Simulation summary

We ran LAK on r²SCAN geometries on an O atom (bonded to 1 In, 1 Ga and 1 Zn; to 1 In, 1 Ga and 2 Zn without the defect; 1.92 Å from the defect) at interstitial H (charge -1; as a hydroxyl; nearest metals Ga at 2.4 Å, In at 2.5 Å, In at 2.7 Å, In at 2.9 Å and In at 3.1 Å) in amorphous InGaZnO4 (remark: such values missed their lab check; a learned potential made the glass; metals trap two of the electrons, and in HSE06 such forms are almost never as stable as charge +1; includes a lasting rearrangement of the glass) and found that its electric quadrupole coupling constant C_Q of the O-17 nucleus is 4.15 MHz.